DFT results

According to MN15, AcZn2VN4 in I-42m has a computed band-gap energy of 4.1 eV.
At the GGA-PBEsol level, tetragonal cesium superoxide in I4/mmm shows a computed band-gap energy of 0.0 eV.
According to r2SCAN+rVV10, ZnN6 in C2 (uniaxial [100] strain of +3%) has a computed band-gap energy of 3.8 eV.
At the HSE06@PBE level, vacancy-ordered double perovskite rubidium hexabromopalladate in Fm-3m shows a computed band-gap energy of 1.4 eV.
At the HISS+SOC level, HgGaSbTe in R3m (remark: doubtful: so small a gap may close between the k-points) shows a computed band-gap energy of 0.1 eV.
According to HSE, Ca2YS3 in P-3m1 (uniaxial [0001] strain of +3%) has a computed band-gap energy of 0.0 eV.
According to rSCAN, InGa3Sb4 in R3m has a computed band-gap energy of 0.0 eV. Experimentally, Ga0.75In0.25Sb (alloy, F-43m) has a band gap of 0.5 eV (polycrystal, 300 K, electrical and optical).
At the EV93 level, YGa3N4 in I-42m shows a computed band-gap energy of 2.1 eV.
According to rSCAN, magnesium sulphide (MgS) in F-43m has a computed band-gap energy of 4.1 eV.
At the HSEsol level, Y2SiS in R-3m shows a computed band-gap energy of 0.0 eV.
According to MS-PBEl, YScIn2N4 in P4/mmm ((001)-plane biaxial strain: +3.6%) has a computed band-gap energy of 0.0 eV.
At the LAK level, GeSi7 in P-4m2 shows a computed band-gap energy of 1.1 eV.
At the GGA-PBEsol level, ScGaB2N4 in Cmmm shows a computed band-gap energy of 0.0 eV.
According to HSE06+D3(BJ), HfZrS3Te in Cm (+0.75% biaxial strain in the (100) plane) has a computed band-gap energy of 0.4 eV.
According to HSE, LaCr2Ge2C in P4/mmm has a computed band-gap energy of 0.0 eV.
According to BEEF-vdW, FeCoNi4 in Pmm2 has a computed band-gap energy of 0.0 eV.
At the r²SCAN level, BeCdGe2As4 in I-42m shows a computed band-gap energy of 0.0 eV.
According to rVV10, VSn2S2Se4 in P3m1 has a computed band-gap energy of 0.0 eV.
According to optPBE-vdW, Sc2GaN3 in P2/m has a computed band-gap energy of 0.7 eV.
At the HSE level, ZnMg3SeTeS2 in Pmm2 shows a computed band-gap energy of 2.4 eV.
According to HSE, Ge4SSe7 in P3m1 (on the lattice of Sn4SSe7) has a computed band-gap energy of 0.0 eV.
According to r2SCANh, K2CaCd2Te4 in C2/m has a computed band-gap energy of 2.3 eV.
According to SCAN, ZrIr2SSe5 in Cm (under 1.5 GPa pressure) has a computed band-gap energy of 0.0 eV.
According to N12-SX, BaCaSeS in P1 has a computed band-gap energy of 2.9 eV.